DFT results

tetragonal TiSrO$_3$, Os atom occupying a Ti lattice site, charge +3, spin 1/2, about C1 symmetry, nucleus: Ti with 6 O at 1.86 to 2.11 Å, 4.0 Å from the atom with the most spin, mean of 2 alike; r2SCAN on HSE06 geometries (remark: not checked against measurements; some of the distortion may be the host's own); quadrupole coupling constant eQV_zz/h for titanium-47: 21.1 MHz